Computed values

Within r2SCAN+rVV10, Mn at the Nb position in tetragonal NbPt (space group P4/mmm, tetragonal) (1 in every 16 substituted) (remark: doubtful: it includes the strain energy of another functional's geometry) is found to have a substitutional energy of 0.6 eV.
Within rVV10, P substituting for S (site 4 of 8) in Ta2NbWS8 (space group P3m1) (1 in 32) is found to have a substitutional energy of 2.1 eV.
Within r²SCAN, As substituting for Se (site 1 of 2) in Cu2HgSnSSe3 (space group Cm) (1 in 12) is found to have a substitutional energy of 0.8 eV.
Pb at the Na position in tetragonal RbNaS (space group P4/nmm, tetragonal) (1 in every 8 substituted) was studied in LAK (remark: doubtful: it includes the strain energy of another functional's geometry), where its substitutional energy equals 3.3 eV.
Cs at the Ba position in monoclinic BaW2O6 (space group C2/m, monoclinic) (1 in every 4 substituted) was studied in r2SCAN+rVV10+SOC (remark: doubtful: it includes the strain energy of another functional's geometry), where its substitutional energy equals 4.5 eV.
Within PET-OMat-S (machine-learned potential), Sn at the Al position in tetragonal Ti2Pd9Al (space group P4/mmm, tetragonal) (1 in every 4 substituted) is found to have a substitutional energy of 0.6 eV.
Within r²SCAN, Ir substituting for Sb in SnSb2Te4 (space group R-3m) (1 in 8) (remark: doubtful: it includes the strain energy of another functional's geometry) is found to have a substitutional energy of 0.5 eV.
Cd at the Pd position (next to 12 Pd) in monoclinic TiPd7 (space group C2/m, monoclinic) (1 in every 28 substituted) was studied in r²SCAN, where its substitutional energy equals -0.9 eV.
Within GGA-PBEsol, Ag at the Cu position in rhombohedral Ti2Ta2Ru3Cu (space group R3m, rhombohedral) (1 in every 4 substituted) is found to have a substitutional energy of 0.9 eV.
Pb substituting for Sc in wolframite-type ScTaO4 (space group P2/c) (1 in 4) was studied in MS1 (remark: doubtful: it includes the strain energy of another functional's geometry), where its substitutional energy equals 8.1 eV.
Within r²SCAN, Hf at the Ir position (13-fold site) in tetragonal Ir3Si (space group I4/mcm, tetragonal) (1 in every 24 substituted) (remark: doubtful) is found to have a substitutional energy of -1.5 eV.
Within r²SCAN, Si substituting for O (site 1 of 4) in Ba2ZnO3 (space group C2/c) (1 in 12) is found to have a substitutional energy of 6.1 eV.
Li at the Mg position (site 1 of 2) in tetragonal Mg3HfAu4 (space group P4/mmm, tetragonal) (1 in every 12 substituted) was studied in GGA-PBEsol, where its substitutional energy equals 0.2 eV.
Ir at the Pt position (10-fold site) in orthorhombic MoPt2Si3 (space group Pmc21, orthorhombic) (1 in every 8 substituted) was studied in r²SCAN, where its substitutional energy equals -0.1 eV.
Within HSE, Zr substituting for Sn in Ca2SnO4 (space group Pbam) (1 in 4) is found to have a substitutional energy of -5.3 eV.
As at the S position (site 4 of 4) in triclinic ordered Cd0.8Hg0.2S0.8Se0.2 (space group P1, triclinic) (1 in every 12 substituted) was studied in r2SCAN+D3(BJ), where its substitutional energy equals 2.1 eV.
As substituting for Sn (site 2 of 4) in La3Ru2Sn7 (space group P2/m) (1 in 14) was studied in MACE-MPA-0 (machine-learned potential), where its substitutional energy equals -0.4 eV.
Within rev-vdW-DF2, I at the Te position in trigonal ordered Hf0.5Ti0.5Se1.5Te0.5 (space group P3m1, trigonal) (1 in every 4 substituted) (remark: doubtful: it includes the strain energy of another functional's geometry) is found to have a substitutional energy of -0.5 eV.
Within LDA, I at the S position in monoclinic In3Se2S (space group C2/m, monoclinic) (1 in every 6 substituted) (remark: doubtful: it includes the strain energy of another functional's geometry) is found to have a substitutional energy of 0.4 eV.
Sb at the Si position (site 7 of 11) in monoclinic Si11C3 (space group Cm, monoclinic) (1 in every 33 substituted) was studied in r²SCAN, where its substitutional energy equals 1.6 eV.
Within HSE, Sb at the Ge position in CuAl2-type FeGe2 (1 in every 16 substituted) (remark: doubtful: it includes the strain energy of another functional's geometry) is found to have a substitutional energy of 0.2 eV.
Zn at the Al position (site 1 of 2) in triclinic Ga4Al3Sb7 (space group P1, triclinic) (1 in every 6 substituted) was studied in optB88-vdW (remark: doubtful: it includes the strain energy of another functional's geometry), where its substitutional energy equals 0.5 eV.
Within vdW-DF2, Bi at the S position (site 1 of 3) in wurtz-stannite Ag2CdSiS4 (1 in every 16 substituted) (remark: doubtful: it includes the strain energy of another functional's geometry) is found to have a substitutional energy of 2.6 eV.
Within GAM, Si at the Ge position in orthorhombic BaAu2GeTe4 (space group I222, orthorhombic) (1 in every 4 substituted) (remark: doubtful: it includes the strain energy of another functional's geometry) is found to have a substitutional energy of 0.0 eV.